{"compound": "the gas-phase ion-pair formation e⁻ + ZrF4(AsH3) → ZrF4⁻ + AsH3⁺ + e⁻", "method": "ωB97M-V//ωB97X-D3(BJ)", "remark": "not checked against measurements", "thermodynamic energy threshold E_thr at 0 K [eV]": 9.44}
{"compound": "gaseous InMe2(NHtBu)", "system": "name: (tert-butylamido)dimethylindium", "method": "binary-encounter-Bethe (BEB) theory on Hartree-Fock orbitals with an ωB97M-V threshold", "remark": "not checked against measurements", "total cross section for ionization by electron impact at 8 eV [Å²]": 0.0266, "total cross section for ionization by electron impact at 10 eV [Å²]": 0.442, "total cross section for ionization by electron impact at 12 eV [Å²]": 1.20, "total cross section for ionization by electron impact at 15 eV [Å²]": 3.07, "total cross section for ionization by electron impact at 20 eV [Å²]": 8.18, "total cross section for ionization by electron impact at 30 eV [Å²]": 15.5}
{"compound": "the transition state for diffusion of C into the Mo(110) surface", "system": "1.8 C atoms/nm², between its most stable site up to 2.15 Å deep and that 2.15 to 4.3 Å deep", "method": "rev-vdW-DF2", "C height above the topmost atoms of the clean surface [Å]": -2.64, "minimum C–Mo interatomic distance [Å]": 2.00, "q_Bader(C) [e]": -1.26}
{"compound": "monoclinic hafnium dioxide", "space_group": "P21/c", "system": "C–vacancy defect pair (C_O–Vac_O), charge -1, spin 1/2, on the O site with 4 Hf at a mean 2.20 Å and the O site with 3 Hf at a mean 2.08 Å, about C1 symmetry, nucleus: Hf with 7 O at 2.05 to 2.26 Å, 3.37 Å from the atom with the most spin", "method": "HSE06", "remark": "hardly checked against measurements for such a metal; the orbital term is left out, and may be large; the isotropic part lacks core polarization", "A_iso(¹⁷⁷Hf) [MHz]": 19.3, "axial hyperfine constant b of hafnium-177 with A∥ = a + 2b [MHz]": 0.44}